DFT results

TASK gives SrPdSb (11-20) in P-6m2 (9.1 Å thick film) a vacuum work function of 3.51 eV.
PET-OMat-S (machine-learned potential) predicts that CsRbAu$_2$ in Amm2 has a Hill-averaged shear modulus G$_H$ of 6.61 GPa, a Hill-averaged Young's modulus of 16.85 GPa, a Poisson's ratio from the Hill-averaged bulk and shear moduli of 0.274, a polycrystalline longitudinal elastic wave velocity v$_l$ of 1.829 km/s, an aggregate shear-wave velocity V$_S$ of 1.022 km/s and a θ$_D$ from elastic constants of 98.92 K.
r²SCAN predicts that a neutral Mn vacancy in MnPdP in P-62m (27-atom cell) has an electronic DOS in a window of about ±0.4 eV centered on the Fermi energy of 0.542 states/eV per atom, a spin polarisation in the vicinity of the Fermi level of -4.53 %, a net spin magnetic moment per cell of 24.26 Bohr magnetons and a maximum local spin moment of 3.364 Bohr magnetons.
HISS predicts that Mn$_5$Ir (10-10) in P-62m (11.3 Å thick film) has an electronic DOS in a window of about ±0.2 eV centered on the Fermi energy of 0.478 states/eV per atom.
MACE-MPA-0 (machine-learned potential) gives a substitutional Mg impurity at the Bi site (MgBi) (3-fold site) in pilsenite (Bi$_4$Te$_3$) in R-3m (on 1 of 16 sublattice sites) a ΔE$_{sub}$ of 0.27 eV.
PBEsol gives the (101) surface of Fe2PtAl3 in P4/mmm (11.0 Å film) a magnetization M of 0.22 μB/atom.
r²SCAN predicts that Cs$_3$Cl$_2$Br (11-20) in P-3m1 (12.4 Å thick film) has an ionization potential (IP) of 5.51 eV.
PBEsol+DMFT gives MnS2O6F2 in P-3 a largest local d moment surviving at long times in the paramagnet of 4.859 Bohr magnetons and a largest equal-time local magnetic moment of any d shell of 4.873 Bohr magnetons.
PBEsol predicts that the (101) surface of PdZnIn4 in P4/mmm (3.7 Å film) (remark: doubtful) has a vacuum work function of 4.10 eV.
PET-OMAD-S (machine-learned potential) predicts that Sc$_4$ZrRu$_5$ in P4/mmm has a bulk elastic modulus of 147 GPa.
r²SCAN predicts that a neutral O interstitial ($\mathrm{O_{i}}$) in Hf$_2$CrIn in P4/mmm (32-atom host supercell) has a max. displacement of host atoms of 0.484 Å.
r2SCAN+D3(BJ) predicts that a nanosheet of HfTaSe$_2$Te$_2$ in Cm (1L) has a mean NN distance of 2.681 Å, an out-of-plane distance between the outermost atoms of 3.399 Å, a unit-cell edge length a of 3.717 Å and a unit cell dimension b of 6.447 Å.
GAM gives a substitutional Cd impurity at the Mg site (CdMg) (site 2 of 3) in Ba$_2$Mg$_4$GaSn$_3$ in C222 (on 1 of 12 sublattice sites) an electronic DOS in a window of about ±0.4 eV centered on the Fermi energy of 0.374 states/eV per atom.
optB88-vdW predicts that the (010) surface of Sc2Pt2Ga3Al in Cm (10.5 Å film) has an electronic DOS in a window of about ±0.2 eV centered on the Fermi energy of 0.524 states/eV per atom.
PBEsol predicts that Fe8Co2Si in C2/m has an electronic DOS in a window of about ±0.4 eV centered on the Fermi energy of 0.865 states/eV per atom, a spin polarisation in the vicinity of the Fermi level of -6.32 % and a maximum local spin moment of 2.488 Bohr magnetons.
BEEF-vdW gives Ba2CaLaTe4 in P2/m a computed VBM–CBM gap of 0.00 eV.